{"compound": "InGaZnO4 in the amorphous state", "system": "O atom (bonded to 1 In, 1 Ga and 2 Zn at 1.97 to 2.12 Å), defect-free, quenched sample 7", "method": "r2SCAN with semicore states", "remark": "such values missed their lab check; a learned potential made the glass", "quadrupole coupling C_Q of ¹⁷O [MHz]": 3.10}
{"compound": "gamma-TiCu", "space_group": "P4/nmm", "method": "RPBE + Boltzmann transport with electron-phonon scattering", "remark": "the same calculation in r2SCAN missed its lab check", "phonon-limited resistivity at 295 K (along a) [μΩ cm]": 17.2, "phonon-limited resistivity at 295 K (along c) [μΩ cm]": 23.9, "phonon-limited resistivity at 295 K (from the conductivity's mean over directions) [μΩ cm]": 19.0, "electron mean free path at 295 K, as ρλ over the phonon-limited resistivity [nm]": 6.08}
{"compound": "gas-phase reaction SbF3 → SbF2 + F", "method": "ωB97M(2)//PBE0-D3(BJ)", "bond dissociation enthalpy at 298 K [kJ/mol]": 486.2}
{"compound": "otherwise H-covered Si(001)-2×1 with unrebonded SB steps", "system": "reaction SiH3Cl(g) → SiH2Cl* + H* (dissociative adsorption) at two neighbouring atoms of a step's edge (bare Si and bare Si), 4.73 nm² cell", "method": "HSE06-D3(BJ)//r2SCAN+rVV10", "remark": "not checked against measurements", "adsorption energy before reaction (negative if bound) [eV]": -0.44, "reaction energy (from the separated reactants to the product) [eV]": -2.57}
{"compound": "bare Cu(111)", "system": "reaction [I]* + Ru(EtCp)2 → EtCp* + [I]Ru(EtCp) (Ru(EtCp)2 = bis(ethylcyclopentadienyl)ruthenium) at a full inhibitor layer of iodoethane (bound by EtI → C2H5* + I*; 2.7 per nm²), less one molecule per cell,, 1.48 nm² cell", "method": "r2SCAN+rVV10", "remark": "an unconfirmed saddle", "reacting Ru-I distance at the transition state [Å]": 3.12, "reacting Ru-C distance at the transition state (shortest of 5) [Å]": 2.19, "reacting Ru-C distance at the transition state (longest of 5) [Å]": 2.96, "reacting C-Cu distance at the transition state [Å]": 2.37}
{"compound": "elementary step SiHCl2* → SiHCl* + Cl* over the silicon-terminated (021) facet of C49-phase TiSi2 (axis convention a < c < b)", "method": "harmonic transition-state theory on r2SCAN+rVV10//rev-vdW-DF2", "remark": "the same calculation in rev-vdW-DF2 missed its lab check on barriers", "log10 of the forward rate constant in s⁻¹ (200 °C)": 5.6, "log10 of the forward rate constant in s⁻¹ (300 °C)": 6.8, "log10 of the forward rate constant in s⁻¹ (400 °C)": 7.6, "log10 of the backward rate constant in s⁻¹ (300 °C, per site at unit coverages)": 2.0}
{"compound": "Al(CH3)2 adsorbed on Mo(110)", "method": "optB88-vdW//rev-vdW-DF2", "remark": "the same calculation in rev-vdW-DF2 missed its lab check; some starts fell apart, so it may be short-lived", "formation energy (against Al(s), CH4(g) and H2(g)) [eV]": -0.27}
{"compound": "the reaction TiI2* → TiI* + I* on Al-terminated Al3Ti(110)", "method": "harmonic transition-state theory on rev-vdW-DF2", "remark": "this method missed its lab check on barriers; the program warned about an electronic state", "log10 of the forward rate constant in s⁻¹ (200 °C)": 5.0, "log10 of the forward rate constant in s⁻¹ (300 °C)": 6.2, "log10 of the forward rate constant in s⁻¹ (400 °C)": 7.1, "log10 of the backward rate constant in s⁻¹ (300 °C, per site at unit coverages)": 11.2}